Computed values

Ir diffusing by the vacancy mechanism in TiN (space group Fm-3m) (substitutional on the N site, paired with V_N) was studied in RPBE on r²SCAN geometries (remark: the same calculation in r2SCAN missed its lab check), where its extrinsic diffusion activation energy (fixed vacancy concentration) equals 2.75 eV.
Cr diffusing by the vacancy mechanism in TiSi2 (space group Cmcm) (on the Ti site, paired with a V_Ti, axes a < c < b) was studied in PBEsol on r²SCAN geometries (remark: the same calculation in r2SCAN missed its lab check; an upper bound), where its extrinsic diffusion activation energy (fixed vacancy concentration) equals 4.51 eV.
Within RPBE on r²SCAN geometries, Mn diffusing by the vacancy mechanism in Pd2Si (space group P-62m) (substitutional on the Pd site, paired with V_Pd) (remark: the same calculation in r2SCAN missed its lab check) is found to have an extrinsic diffusion activation energy (fixed vacancy concentration) of 0.96 eV.
Al migration by the vacancy mechanism in RuSi (space group Pm-3m) (on Ru's site, paired with a vacancy of Ru) was studied in r2SCAN meta-GGA (remark: this method missed its lab check; may not be converged with the cell's size; an upper bound), where its extrinsic diffusion activation energy (fixed vacancy concentration) equals 3.67 eV.
Mn diffusing by the vacancy mechanism in NbN (space group P-6m2) (substitutional on the N site, paired with V_N) was studied in RPBE on r²SCAN geometries (remark: the same calculation in r2SCAN missed its lab check; an upper bound; a lower path may be missing), where its extrinsic diffusion activation energy (fixed vacancy concentration) equals 2.45 eV.
Os diffusing by the vacancy mechanism in CoSi2 (space group Fm-3m) (substitutional on the Co site, paired with V_Co) was studied in optB86b-vdW on r²SCAN geometries (remark: the same calculation in r2SCAN missed its lab check; an upper bound), where its extrinsic diffusion activation energy (fixed vacancy concentration) equals 1.96 eV.
Within PBEsol on r²SCAN geometries, Os diffusing by the vacancy mechanism in V2AlC (space group P63/mmc) (substitutional on the Al site, paired with V_Al) (remark: the same calculation in r2SCAN missed its lab check) is found to have an extrinsic diffusion activation energy (fixed vacancy concentration) of 1.37 eV.
Within optB86b-vdW on r²SCAN geometries, Cd migration by the vacancy mechanism in TaN (space group P-6m2) (on Ta's site, paired with a vacancy of Ta) (remark: the same calculation in r2SCAN missed its lab check) is found to have an extrinsic diffusion activation energy (fixed vacancy concentration) of 2.84 eV.
Within r2SCAN meta-GGA, Mg diffusing by the vacancy mechanism in Ti5Si3 (space group P63/mcm) (substitutional on the Ti site, paired with V_Ti) (remark: this method missed its lab check; a structure wasn't relaxed in its final electronic state) is found to have an extrinsic diffusion activation energy (fixed vacancy concentration) of 2.73 eV.
Ir migration by the vacancy mechanism in NiSi (space group Pnma) (on Ni's site, paired with a vacancy of Ni, axes b < a < c) was studied in RPBE on r²SCAN geometries (remark: the same calculation in r2SCAN missed its lab check), where its extrinsic diffusion activation energy (fixed vacancy concentration) equals 2.62 eV.
Zr diffusing by the vacancy mechanism in NiAl (space group Pm-3m) (starting from Zr_Ni + V_Ni, lowest-energy pair with Zr moved to the Al site) was studied in PBEsol on r²SCAN geometries (remark: the same calculation in r2SCAN missed its lab check; an upper bound), where its extrinsic diffusion activation energy (fixed vacancy concentration) equals 2.28 eV.
Within PBEsol on r²SCAN geometries, vanadium diffusing by the vacancy mechanism in OsAl (space group Pm-3m) (substitutional on the Al site, paired with V_Al) (remark: the same calculation in r2SCAN missed its lab check; a lower, disordered structure isn't counted) is found to have an extrinsic diffusion activation energy (fixed vacancy concentration) of 4.65 eV.
Within RPBE on r²SCAN geometries, Cd diffusing by the vacancy mechanism in MoC (space group P-6m2) (substitutional on the Mo site, paired with V_Mo) (remark: the same calculation in r2SCAN missed its lab check) is found to have an extrinsic diffusion activation energy (fixed vacancy concentration) of 2.69 eV.
Within optB86b-vdW on r²SCAN geometries, Co migration by the vacancy mechanism in Ni2Al3 (space group P-3m1) (on Ni's site, paired with a vacancy of Ni) (remark: the same calculation in r2SCAN missed its lab check) is found to have an extrinsic diffusion activation energy (fixed vacancy concentration) of 2.67 eV.
Within r2SCAN meta-GGA, Bi diffusing by the vacancy mechanism in TaB2 (space group P6/mmm) (substitutional on the Ta site, paired with V_Ta) (remark: this method missed its lab check; the ideal crystal is unstable in this method) is found to have an extrinsic diffusion activation energy (fixed vacancy concentration) of 5.45 eV.
Y diffusing by the vacancy mechanism in RuTi (space group Pm-3m) (starting from Y_Ru + V_Ru, lowest-energy pair with Y moved to the Ti site) was studied in r2SCAN meta-GGA (remark: this method missed its lab check; a structure wasn't relaxed in its final electronic state; may not be converged with the cell's size; an upper bound), where its extrinsic diffusion activation energy (fixed vacancy concentration) equals 3.16 eV.